DFT results

With r2SCAN+rVV10, we obtain for the GaSe-type Ga₂SSe bilayer (upper layer Se-Ga-Ga-S, lower layer S-Ga-Ga-Se, from the bottom) sliding from AbbA BccB to AbbA CaaC stacking (stacking written from the bottom layer up, anion sites capitalized) (remark: not checked against measurements) an interlayer slip barrier per unit interface area of 1.049 meV/Å², a monolayer 2D elastic constant C11 of 88.6 N/m and a monolayer 2D elastic constant C12 of 21.9 N/m.